Computed values

crystal  symmetry  system  method  remark  specific surface energy [J/m2]
Sc31GaSe32S16  C2/m  (10-1) surface  r²SCAN  -  0.5
Ac3Ni4Rh2B6C3  I4/mmm  (116) surface, no spin  r²SCAN  -  1.2
Ag2BaGeS3Se  Cm  (11-1) facet  r²SCAN  perhaps lowered by a distortion  0.4
Mg2O5Te  Cmcm  (001) facet  r²SCAN  -  0.9
Cu3HfO12Ta3  R-3  (12-32) facet  r²SCAN  -  1.4
ZrGeSb  P4/nmm  (001) surface  PBEsol  -  1.0
SnTe  P63/mmc  (10-12) facet  r2SCAN+rVV10  -  0.4
La2Au  Pnma  (001) surface  PBEsol  -  0.9
La3RhTe2  I4/mmm  (001) facet  r2SCAN+rVV10  -  0.4
orthorhombic Ag2O4S  -  (110) facet  r²SCAN  -  0.3
CLa3Sb  Cmmm  (110) facet  r²SCAN  -  0.7
Ge4Pd2Th3  C2/m  (112) facet  r²SCAN  -  1.1
Mg2Ni2O9Ta2  Pbcn  (100) facet  r2SCAN+U  -  1.2
Cu3Ga3Te4Se2  C2  (11-1) surface  r2SCAN+rVV10  -  0.5
Al3GaOs2  C2  (001) facet  r2SCAN+rVV10  may be polar  2.4
O2V  P4/nmm  (212) facet  r²SCAN  -  0.3